DFT results

When a Ga atom (bonded to 4 O; 3.81 Å from the defect) at an O vacancy (charge +2; the missing O was bonded to 1 In, 2 Ga and 1 Zn; nearest metals In at 2.4 Å, Ga at 2.5 Å, Zn at 2.7 Å, Ga at 2.8 Å and Zn at 3.2 Å) in amorphous indium gallium zinc oxide with an atomic ratio of In:Ga:Zn = 1:4:1 is calculated with HSE06 on r2SCAN geometries (remark: such values missed their lab check; a learned potential made the glass; includes a lasting rearrangement of the glass), the ⁷¹Ga C_Q is 4.7 MHz.
We ran DFT (PBEsol) on the band of the rock of CH3 bonded to Mo (the higher in wavenumber of 2 such; one mode per cell) at the reacting site after the step O-MoCl4* + AlMe3 → O-MoMeCl3* + AlMe2Cl (earlier: MoCl5 binds at O-H and loses Cl as HCl) on α-cristobalite SiO2(101) slab bearing 4.9 single silanols (≡Si-OH) per square nanometer of surface (1.6 nm² cell) (remark: such values missed their lab check in r2SCAN+rVV10; the product may have lower forms) and found that its band position (harmonic approximation) is 732 cm^-1.
When the reaction IrCp(CO)2(g) + 29/2 O3(g) → Ir(s) + 7 CO2(g) + 29/2 O2(g) + 5/2 H2O(g) is calculated with RPBE//rev-vdW-DF2 (remark: this method missed its lab check, putting depositions too far uphill), the electronic contribution to the reaction energy is -52.26 eV, the Gibbs free energy of reaction at 200 °C and 1 bar partial pressure of each gas is -57.60 eV, the Gibbs free energy of reaction at 300 °C and 1 bar partial pressure of each gas is -58.77 eV and the Gibbs free energy of reaction at 400 °C and 1 bar partial pressure of each gas is -59.92 eV.
We ran ωB97M-V/SMD//B3LYP-D4 on the aqueous oxidation of the Si-Si bond of SiH2(NH2)-SiH3 (a cluster model of silicon-rich nitride) by H2O2 (3 further explicit waters, etchant at 1 mol/L, multistep oxidation) (remark: this method missed its lab check) and found that its electronic energy ΔE of the prereaction complex referenced to the free reactants is -34.1 kJ mol⁻¹, its electronic energy of the first intermediate relative to the separated reactants (with the bond whole) is -8.4 kJ/mol, its electronic energy of the second transition state relative to the separated reactants (Si-O forms and Si-O breaks) is 0.1 kJ/mol, its ΔE_elec of INT2 (adduct) vs. separated reactants is -76.4 kJ mol⁻¹ and its electronic energy of the post-reaction complex with respect to the separated reactants is -609.4 kJ mol⁻¹.
When Cl on O's site next to N on O's site in monoclinic ZrO2 (P21/c) (charge -1, spin 1/2, on the O site with 4 Zr at a mean 2.21 Å and the O site with 3 Zr at a mean 2.09 Å, about C1 symmetry, nucleus: O with 4 Zr at 2.15 to 2.28 Å, 3.75 Å from the atom with the most spin) is calculated with HSE06 hybrid DFT (remark: the sign means little, as η is near 1), the electric quadrupole interaction constant eQV_zz/h of O-17 is -0.48 MHz and the asymmetry of the EFG tensor is 0.90.
When a single Ru adatom on Ta(110) with Ge in a quarter of its top layer is calculated with DFT (PBEsol) (remark: the same calculation in r2SCAN+rVV10 missed its lab check on metal adatoms; the clean slab's structure differs between functionals; the added element's arrangement is assumed), the adsorption energy relative to the free atom (negative = bound) is -7.593 eV.
When a Bi_Ti center in dititanium nitride (P42/mnm) is calculated with optB86b-vdW on r2SCAN geometries (remark: not checked against measurements), the Bi impurity formation energy, referenced to bulk Bi and bulk Ti is 5.34 eV.
We ran HSE06 hybrid DFT on a Be_Al center in corundum (aluminum(III) oxide) (charge +1, spin 1, about C1 symmetry, nucleus: O with 4 Al at 1.88 to 2.02 Å, 2.45 Å from the atom with the most spin) and found that its ¹⁷O A_iso is -11.5 MHz, its ¹⁷O anisotropic hfi parameter (A∥ − a)/2 is -12.8 MHz, its electric quadrupole interaction constant eQV_zz/h of O-17 is -1.03 MHz, its asymmetry of the EFG tensor is 0.85, its net unpaired spin inside the atomic Voronoi polyhedron is 0.147 electrons and its site-projected net spin of s character (PAW sphere) is 0.004 electrons.
We ran RPBE on the Ag monomer at an A step (square microfacet) on Cu(111) (remark: the same calculation in r2SCAN+rVV10 missed its lab check on barriers) and found that its energy barrier for adatom hops across the upper terrace is 0.041 eV, its barrier to adatom hopping along the ascending step edge, on the lower terrace side is 0.168 eV, its step-down diffusion barrier via the hopping mechanism, relative to the upper-edge site is 0.394 eV, its step-edge (Ehrlich–Schwoebel) barrier for interlayer hopping, descent saddle minus terrace saddle is 0.339 eV, its descent saddle-point energy for the exchange mechanism, relative to the upper-edge adsorption site is 0.513 eV and its ESB for descent by exchange (descent transition state relative to terrace transition state) is 0.459 eV.
We ran r2SCAN+rVV10 on (Mg, Zr)-codoped wurtzite AlN (25% and 25% of cation sites, respectively) with alternating doped and undoped basal planes (stress-free, Al24Mg12Zr12N48 cell) (remark: not checked against measurements) and found that its a-axis lattice parameter is 3.302 Å and its lattice constant c is 5.161 Å.
When the reaction Ti-O + CH3OH → Ti-OCH3 + H-O of one molecule with one Ti-O bond in glassy TiO2 (at one 1.95 Å bond picked as typical, with the attacked Ti bonded to 6 O, and the leaving O to 3 Ti at angles of 107° and 135° to the bond) is calculated with PBE0-D3(BJ) on r2SCAN+rVV10 geometries (remark: a learned potential made the glass), the calculated band gap at Γ of the host cell before the molecule is added is 4.96 eV and the calculated band gap Eg of the simulation cell (Γ point, pre-reactive complex) is 4.92 eV.
When the O_N-O_N associate in h-boron nitride (P63/mmc) (at the measured lattice, charge +1, spin 1/2, about Cs symmetry, nucleus: N with 3 B at 1.45 Å, 3.9 Å from the atom with the most spin, mean of 2 alike) is calculated with r2SCAN on HSE06 geometries, the ¹⁴N nuclear quadrupole coupling constant is -0.05 MHz and the net unpaired spin inside the atomic Voronoi polyhedron is 0.002 electrons.
When the gas-phase protolysis WH2Cp2 + CH3SH → WH2(CH3S)Cp + CpH is calculated with r2SCAN-D4//ωB97X-D3(BJ) (remark: the same calculation in ωB97M-V missed its lab check on activation energies; the saddle lies below the separated products; part of the path wasn't followed, so the barrier may be higher), the ΔH‡ (298 K, singlet path, vs. separated reactants) is 105.7 kJ mol⁻¹.
We ran PBE0-D3(BJ)//ωB97X-D3(BJ) on the gas-phase protolysis Cu(dmap)2 + CH3OH → Cu(CH3O)(dmap) + Hdmap (Hdmap: 1-dimethylamino-2-propanol, dmap: 1-dimethylamino-2-propoxide) (remark: the same calculation in ωB97M-V missed its lab check on activation energies; the saddle lies below the separated products) and found that its 298 K activation enthalpy for the doublet channel measured from the separated-reactant asymptote is -8.1 kJ mol⁻¹.
We ran TASK on an O-vacancy–2F complex near the interface of an orthorhombic Hf0.5Zr0.5O2(100) layer on amorphous Al2O3 (0.7 Å into the amorphous Al2O3 from interface 1) (remark: one site in one model; a metastable level in HSE06; the glass itself may hold the carrier; involves a charge at which the stack's own anions bond to each other; the same calculation in HSE06 missed its lab check) and found that its ε(+2/+1) above the valence band of orthorhombic-phase Hf0.5Zr0.5O2 is 0.83 eV.
We ran r2SCAN+rVV10 on a t-Hf0.5Zr0.5O2 (112) slab in vacuum (P42/nmc, 8 cation layers) (indexed on a 3.6 × 3.6 × 5.2 Å cell, Hf and Zr in alternate planes, with 1 × (O replaced by 2 F) on each face per 37 Å² cell) (remark: not checked against measurements; it may have no barrier to the lower form; rough, as the bare film leaves this phase; only metastable) and found that its reaction energy ΔEr of the pristine film with HF, releasing H2O, per O replaced by 2 F (negative if favourable) is -2.834 eV.
When a Ga atom (bonded to 4 O; 3.11 Å from the defect) at interstitial H (charge -1; as H on metal; nearest metals Ga at 1.5 Å, Ga at 2.4 Å, Ga at 2.8 Å, Ga at 3.1 Å and Ga at 3.3 Å) in amorphous In-Ga-Zn oxide (In:Ga:Zn = 2:3:1) is calculated with LAK on r2SCAN geometries (remark: such values missed their lab check; a learned potential made the glass; usually not the lowest form at this charge; includes a lasting rearrangement of the glass), the ⁷¹Ga C_Q is -19.4 MHz.
When the Al_Sc-N_O associate in cubic scandium sesquioxide (charge +4, C1 symmetry, atom: the defect's N, with 2 O and 1 Al as neighbours) is calculated with r2SCAN meta-GGA, the Einstein frequency along the stiffest axis (all other atoms fixed) is 1032 cm^-1, the ν̃_E (intermediate-stiffness axis, all other atoms fixed) is 853 cm^-1 and the single-atom vibrational frequency in the softest direction with all other atoms frozen is 303 cm^-1.
We ran r2SCAN meta-GGA on an In atom (bonded to 5 O; 2.98 Å from the defect) at interstitial H (charge -1; as H on metal; nearest metals In at 1.9 Å, In at 2.0 Å, In at 2.2 Å, In at 3.0 Å and Zn at 3.3 Å) in amorphous In-Zn oxide (In:Zn = 2:1) (remark: not checked against measurements; a learned potential made the glass; usually not the lowest form at this charge; includes a lasting rearrangement of the glass; without the cell's charged background, about 0.2 eV higher per unit of positive charge; with the core hole its sign may differ) and found that its initial-state contribution to the In 1s binding energy shift from the average over In atoms in the defect-free film is 0.11 eV and its defect-induced initial-state shift in the In 1s binding energy of the same atom is 0.00 eV.
We ran a collision-limit estimate on PBE0-D3(BJ) on the gas-phase reaction WOCl4(NH3) → WOCl4 + NH3 (remark: not checked against measurements) and found that its log10(k∞,max/s⁻¹) at 200 °C is 7.2, its log10(k∞,max/s⁻¹) at 300 °C is 8.9 and its log10(k∞,max/s⁻¹) at 400 °C is 10.1.
We ran rev-vdW-DF2 on SiHI2(ads) on CoSi2(111) (Si-term., 1.8 PF3/nm² preadsorbed) (1.12 nm² cell) (remark: this method missed its lab check on clean surfaces) and found that its formation energy E_f with respect to gaseous HI, SiH4 and H2 is -2.71 eV.
When Mn migration by the vacancy mechanism in ZrC (Fm-3m) (on Zr's site, paired with a vacancy of Zr) is calculated with RPBE on r2SCAN geometries (remark: the same calculation in r2SCAN missed its lab check; a lower path may be missing), the activation energy of diffusion at a fixed vacancy concentration is 3.30 eV.
We ran r2SCAN meta-GGA on vacancy-assisted Rh migration in divanadium nitride (P-31m) (on V's site, paired with a vacancy of V) and found that its Bader charge of Rh in the lowest-energy configuration is -0.24 e, its magnetic moment of the rhodium atom in the minimum-energy configuration is 0 μ_B, its defect relaxation volume in the ground state is -1.0 Å³ and its shortest Rh-N distance in the lowest-energy state is 2.00 Å.
We ran r2SCAN meta-GGA on an O atom (bonded to 2 In and 2 Zn at 1.99 to 2.26 Å) in amorphous In-Zn-O with In:Zn = 1:2 (defect-free, quenched sample 5) (remark: such values missed their lab check; a learned potential made the glass) and found that its nuclear quadrupole coupling constant C_Q of ¹⁷O is -1.57 MHz and its asymmetry ηQ of the quadrupole coupling tensor is 0.50.